Calculated properties

DFT (PBE) gives InGa3As4 (Amm2) an average volume per atom of 25.2 Å³ per atom.

PET-MAD-S 1.6 (machine-learned potential) predicts that Ga3AlN4 (P3m1) has an average volume per atom of 11.1 Å³ per atom.